Simulation summary

* α-cristobalite SiO<sub>2</sub>(101) slab bearing 4.9 single silanols (≡Si-OH) per square nanometer of surface, band of the rock of CH3 bonded to C (mixed with the rock of CH2 bonded to C and O; the 3rd highest in wavenumber of 3 such; one mode per cell) at the reacting site after the step O-H* + SiMe3(OEt) → O-SiMe2(OEt)* + CH4, supercell cross-section 1.6 nm²: DFT-PBEsol (remark: not checked against measurements; the product may have lower forms) infrared intensity (per cell, field normal to the surface) 0.5 km/mol
* β-Si<sub>3</sub>N<sub>4</sub>(10-10) with surface densities of 4.5 nm⁻² for NH<sub>2</sub> and 4.5 nm⁻² for NH, band of the symmetric N-H stretch of hydrogen-bonded NH2 bonded to Si (one mode per cell) at the reacting site after the step N-H* + HfCl4 → N-HfCl3* + HCl, supercell cross-section 1.3 nm²: r²SCAN+rVV10 (remark: not checked against measurements; the product may have lower forms) infrared intensity (per cell, field normal to the surface) 1.9 km/mol
* pristine Si(100) in the p(2×2) asymmetric-dimer structure, band of the rock of CH3 bonded to N (mixed with the antisymmetric N-C stretch of CH3 bonded to N; the 3rd highest in wavenumber of 3 such; 2 modes per cell) at the reacting site after the step HfCp(NMe2)3 → Hf(C5H5)(NMe2)2* + NMe2*, supercell cross-section 1.2 nm²: rev-vdW-DF2 (remark: not checked against measurements; the product may have lower forms) infrared intensity (per cell, field normal to the surface) 2.0 km/mol